## P4 V6 Zr1 [P-6m2]
r²SCAN results
energy of formation: -1.0 eV per atom

## As3 Ca7 N2 [Cmmm]
r2SCAN+rVV10 results
energy of formation: -1.2 eV per atom

## CaY5Se6 [C2/m]
r²SCAN results
energy of formation: -2.1 eV per atom

## Ho5 Rh3 [P63/mcm]
r²SCAN results
energy of formation: -0.8 eV per atom